At the DFT-r2SCAN level, CaIn8 (space group I4/mmm, tetragonal) (remark: elastically unstable) shows an elastic stiffness constant C11 of 55.1 GPa, an elastic stiffness constant C12 of 31.7 GPa, an elastic stiffness constant C13 of 38.9 GPa, an elastic stiffness constant C33 of 44.1 GPa, an elastic stiffness constant C44 of 8.1 GPa and an elastic stiffness constant C66 of -2.6 GPa.
At the DFT-HSE06 level, C30H22 (space group P-1, triclinic) shows a calculated min. direct gap of 3.90 eV and a calculated band gap with SOC of 3.82 eV.
At the DFT-r2SCAN level, YTaFe4 (space group F-43m, cubic) shows a shear modulus of 73.4 GPa, a modulus of elasticity in tension of 185 GPa, a Poisson ratio of 0.26, a mass density of 9.11 g/cm^3, a modulus of hydrostatic compression of 131 GPa and a universal anisotropy index A^U of 0.10.
At the r2SCAN+U level, Mn2Ge2O7 (space group C2/m, monoclinic) shows a hole effective mass along a of 0.59 m0 and a mh* (∥ b) of 1.1 m0.
According to DFT-r2SCAN, FeNi2Al4 (space group R-3m, rhombohedral) has an electric field gradient Vzz at Fe of -4.05 ×10²¹ V/m², a quadrupole asymmetry parameter for iron of 0.34, an electric field gradient Vzz at Ni of 1.10 ×10²¹ V/m², a quadrupole asymmetry parameter for nickel of 0.52, a Ni quadrupolar coupling magnitude of 4.32 MHz and a highest NQR transition frequency for Ni of 2.26 MHz.
According to DFT-r2SCAN, Rh6IrPd (space group C2/m, monoclinic) has an ε′(633 nm) of -36 and an imaginary part of the dielectric constant at a wavelength of 633 nm of 32.
At the DFT-r2SCAN level, Ba2CuAu6Bi (space group C2/m) shows a 5p orbital population per Ba atom (occupied states) of 6.0, an occupied Ba 5p band centre relative to EF of -13.97 eV, a 3d orbital population per Cu atom (occupied states) of 9.8, an occupied Cu 3d band centre relative to EF of -2.51 eV, a 5d orbital population per Au atom (occupied states) of 9.8 and an occupied Au 5d band centre relative to EF of -4.44 eV.
According to DFT-r2SCAN, LiGaCr4Se8 (space group F-43m, cubic) has a T_Curie of 43 K, a molecular-field ordering temperature of 251 K, a Curie–Weiss temperature of 251 K and a spin-wave bandwidth of 69 meV.
At the r2SCAN shifted to the HSE06 gap level, potassium hexacyanoplatinate(IV) (space group P-31m, trigonal) shows a zero-frequency electronic refractive index of 1.56, an optical dielectric constant of 2.44, a n(589 nm) of 1.58, a long-wavelength birefringence of 0.008, a birefringence (λ = 589 nm) of 0.009 and an Abbe value of 45. In experiments on K2Pt(CN)6 (phase not stated), the refractive index is 1.491 (single crystal, least principal value).
At the DFT-r2SCAN level, dichromium carbide (space group Pnnm, orthorhombic) shows an average Bader volume per Cr atom of 10.6 Å^3 and an average Bader volume per C atom of 10.7 Å^3.
At the r2SCAN shifted to the HSE06 gap level, Cs3AgCr2O8 (space group P-3m1, trigonal) shows a n(E ⊥ c) at 589 nm of 2.00 and a nc(589 nm) of 1.99.
At the DFT-r2SCAN level, Zr2Ni4Al3 (space group Cmce, orthorhombic) shows an interband imaginary permittivity ε″ at 3 eV of 12 and an interband imaginary permittivity ε″ at 5 eV of 8.9.
At the DFT-r2SCAN level, Sr3MgIr8 (space group R3m) shows an average Bader volume per Sr atom of 15.5 Å^3, an average Bader volume per Mg atom of 6.3 Å^3 and an average Bader volume per Ir atom of 21.0 Å^3.
At the DFT-r2SCAN level, YPdAuIn (space group F-43m, cubic) shows a 4d-projected local density of states at the Fermi level per eV per yttrium atom of 0.72, a 4d-projected local density of states at the Fermi level per eV per palladium atom of 0.25, a 5d-projected local density of states at the Fermi level per eV per gold atom of 0.10, a 5s-projected local density of states at the Fermi level per eV per indium atom of 0.039 and a 5p-projected local density of states at the Fermi level per eV per indium atom of 0.57.
According to r2SCAN+U shifted to the HSE06 gap, BaNiO2 (space group Cmcm, orthorhombic) has a refractive index for 589 nm light polarised parallel to the a-axis of 2.15, a RI at 589 nm (along b) of 2.09 and a nc(589 nm) of 2.34.
At the DFT-r2SCAN level, Mo3Rh3Pt2 (space group Pmmm, orthorhombic) shows a reflectivity for light of wavelength 450 nm of 68 %, a reflectivity for light of wavelength 550 nm of 69 %, a reflectivity for light of wavelength 633 nm of 69 % and a reflectivity for light of wavelength 650 nm of 69 %.
According to DFT-r2SCAN, SrAu3Zn2 (space group Cmcm, orthorhombic) has an electric field gradient Vzz at Sr of 3.81 ×10²¹ V/m², a quadrupole asymmetry parameter for strontium of 0.26, a Sr quadrupolar coupling magnitude of 28.1 MHz, a highest NQR transition frequency for Sr of 4.65 MHz, an electric field gradient Vzz at Zn of -2.68 ×10²¹ V/m² and a quadrupole asymmetry parameter for zinc of 0.14.
At the DFT-r2SCAN level, BaAgAuIn (space group R3m, rhombohedral) shows a total DOS at the Fermi energy calculated with SOC of 0.52 per eV per atom.
According to DFT-r2SCAN, ScRh2Ga (space group P4/mmm) has a calculated electronic band gap of 0.00 eV.
At the r2SCAN+rVV10 level, Rb3YBi2S6 (space group C2/m, monoclinic) shows an electron effective mass of 0.63 m0.
According to r2SCAN+rVV10, Zn(HF)2(AsF6)2 (space group P-1) has an As quadrupolar coupling magnitude of 21.9 MHz, a highest NQR transition frequency for As of 11.6 MHz, an electric field gradient Vzz at H of 3.07 ×10²¹ V/m², a quadrupole asymmetry parameter for hydrogen of 0.02, a H quadrupolar coupling magnitude of 0.212 MHz and a highest NQR transition frequency for H of 0.160 MHz.
At the r2SCAN with spin–orbit coupling level, BaSb2B4O12 (space group C2/c, monoclinic) shows a r²SCAN energy gap with spin-orbit interaction of 4.34 eV.
According to r2SCAN+rVV10, K3Ag2PdBr9 (space group P-3m1, trigonal) has an E_f of -1.02 eV/atom.
At the DFT-r2SCAN level, YNiIn6 (space group P4/mmm, tetragonal) shows an interband imaginary permittivity ε″ at 3 eV of 16 and an interband imaginary permittivity ε″ at 5 eV of 4.4.